Simulation summary

Task: estimate the GGA-PBEsol result for Co2Ga2Hf (space group No. 139) (uniaxially strained by +2% along [001], zero transverse strain).
Answer: D(E) averaged from about 0.2 eV below to about 0.2 eV above E_F 0.597 states/eV per atom and tension-positive uniaxial stress 4.622 GPa

Task: estimate the GGA-PBEsol result for CoGe2Ni3Si2 (space group No. 6) (applied [001]–[010] shear of +6.75%).
Answer: D(E) averaged from about 0.2 eV below to about 0.2 eV above E_F 0.303 states/eV per atom, strain energy 18.90 meV per atom and shear stress σ_s 7.143 GPa